DFT results

ordered BaTe0.5Se0.5 in P4/mmm, periodic 3/3 multilayer | PBE (remark: doubtful) | mean electron mass 0.32 m_e
NaAgTe in P4/nmm | PBE | mean electron mass 0.08 m_e
ordered ZnS0.75Se0.25 in Cm | GLLB-SC | mean electron mass 0.18 m_e
Sn2Ge2TeSSe2 in Pm, 1 + 1 superlattice | rev-vdW-DF2 | mean electron mass 0.23 m_e